Simulation summary

C8H20AsLiO4 in No. 15, P = 6 GPa | HSE06+D3(BJ) | theoretical VBM–CBM gap: 1.0 eV
La2Nb2O7 in No. 12 | HSE06 (remark: doubtful: a missing or small moment may come from starting with too little spin, or none) | theoretical VBM–CBM gap: 0.4 eV
Pt2Ge2TeSe in P21, +1% uniaxial strain along [010] | GW (G0W0 from HSE06) | theoretical VBM–CBM gap: 0.8 eV
H8NC3Cl in No. 14, +2.4% uniaxial deformation along [010] | vdW-DF3-opt2 | theoretical VBM–CBM gap: 5.3 eV
Rh5Pt in No. 123 | PBEsol+DMFT | theoretical VBM–CBM gap: 0.0 eV
KMgBiI6 in P312, +0.5% biaxial strain in the (0001) plane | HSE06 | theoretical VBM–CBM gap: 3.6 eV
Cd6Ni2Pt in No. 164 | PBEsol+DMFT | theoretical VBM–CBM gap: 0.0 eV
MnSnPAs in No. 24 | HSE12s (remark: not the ground state; doubtful: the result may owe much to the strain of another method's geometry) | theoretical VBM–CBM gap: 0.0 eV